{"compound": "Pt(CH3)2(CO)2 on Si-terminated PtSi(011) (cell axes b < a < c) pre-covered with 5.7 I/nm²", "system": "1.58 nm² cell", "method": "rev-vdW-DF2", "remark": "the surface itself rearranges", "longest Pt–C bond in the adsorbed species [Å]": 2.10, "d(C–O) in the adsorbate [Å]": 1.15}